DFT results

ZnInAsTe (space group R3m), (11-20) surface, 10.7 Å film by optB86b-vdW => theoretical direct band gap 0.734 eV